Simulation summary

[r²SCAN] La₂Ru₂Ir₂AsP₃ [C2]: enthalpy of formation = -1.06 eV per atom
[PBEsol] glaserite-type K₃ScV₂O₈, neutral O vacancy (Vac_{O}) (2-fold site), 42-atom supercell, elemental reference states: defect formation energy = 5.26 eV
[HSEsol] Hf₂Ge [I4/mcm], K atom occupying a Hf lattice site (K_{Hf}), 1 out of 16: mean density of states in a window of roughly ±0.4 eV centred on EF = 0.469 states/eV per atom
[r²SCAN] (100) CsLi₂Sb surface [Pmmn], 4.8 Å slab: E_surf = 0.36 J m-2
[r²SCAN] ReFe [Pmma]: mean density of states in a window of roughly ±0.4 eV centred on EF = 0.938 states/eV per atom
[WC] TaVCrCo [I4/mmm]: calculated Eg = 0.00 eV
[r2SCAN+SOC] SnZn₂HgS₄ [P4̄2m] (remark: doubtful: the gap is so narrow that the bands may be crossed or inverted): calculated Eg = 0.10 eV
[r²SCAN] Ta4Cr3 [P6/mmm]: cell parameter a = 4.867 Å, lattice constant c = 5.235 Å, ρ = 13.61 g/cc, mean distance to the closest neighbouring atom = 2.588 Å, average distance from Ta to its 14 nearest neighbors = 2.934 Å
[r²SCAN] Ba₃VO₅ [I4/mcm]: maximum site-projected spin moment = 0.758 μB
[PBEsol] (010) Zr₂TiGeO₈ surface [Cmmm], 10.0 Å slab: calculated lowest direct bandgap = 0.889 eV
[HISS+SOC] NaRaIrH6 [F-43m], (110) surface, 5.6 Å film: calculated Eg = 4.29 eV
[PBEsol] (100) yttrium orthotantalate surface [Pmn2₁], 7.1 Å slab: E_surf = 0.95 J m-2
[r2SCAN+SOC] In₂AlN₂As [P3m1], S atom occupying an As lattice site (S_{As}), 1 out of 4: mean density of states in a window of roughly ±0.4 eV centred on EF = 0.065 states/eV per atom
[PBEsol] NaLi2AgI4 [I-42m]: harmonic mean of the directional hole effective masses = 0.998 m₀, G_VRH = 3.47 GPa, E_Hill = 9.74 GPa, C11 = 20.36 GPa, C12 = 15.16 GPa
[r2SCAN+rVV10] (101̄0) Sc₂Co₃Ga surface [P6₃/mmc], 8.6 Å slab: mean density of states in a window of roughly ±0.2 eV centred on EF = 0.622 states/eV per atom, electron spin polarization in an energy window around EF = -17.42 %, maximum site-projected spin moment = 1.869 μB
[PET-OMAD-S (machine-learned potential)] YScIn2N4 [I-4m2]: bulk modulus B0 = 167 GPa
[r²SCAN] (101̄0) Sc₆ZnTe₂ surface [P6̄2m], 6.7 Å slab: mean distance to the closest neighbouring atom = 2.849 Å, slab thickness between the outermost nuclei = 4.693 Å, minimum atomic pair distance r_min = 2.708 Å
[PBEsol0] monoclinic BaBiO3 [C2/m]: calculated largest gap near EF = 1.659 eV, calculated E_gap (HOMO-LUMO) = 1.659 eV
[PBEsol] Ca₄Mn₅CuNi₂As₈ [Fmm2]: mean density of states in a window of roughly ±0.4 eV centred on EF = 0.759 states/eV per atom, electron spin polarization in an energy window around EF = -38.42 %, maximum site-projected spin moment = 3.171 μB, enthalpy of mixing ΔH_mix from the P4̄m2 end members Ca₂Cu₃NiAs₄ and Ca₂Mn₃NiAs₄ = -13.35 meV/atom
[r²SCAN] Au₃Cu₂ [I4/mmm]: cell parameter a = 2.876 Å, lattice constant c = 18.31 Å, ρ = 15.74 g/cc, mean distance to the closest neighbouring atom = 2.678 Å, minimum atomic pair distance r_min = 2.675 Å
[HSE06] Ti₂Cu₂Al₁₁Ga [C2/m], mid pair: mean density of states in a window of roughly ±0.4 eV centred on EF = 0.248 states/eV per atom
[HISS] (110) RhCo₄Ga₅ surface [P4/mmm], 4.1 Å slab (remark: doubtful: it includes the strain energy of another functional's geometry): E_surf = 0.95 J m-2
[PBEsol] ZrTi5C6 [C2/m], N substituting for C (site 1 of 2), 1 in 18: substitutional energy = -2.30 eV
[PBEsol] (110) V₅Cr₃ surface [P4/mmm], 6.1 Å slab: work function Φ = 4.86 eV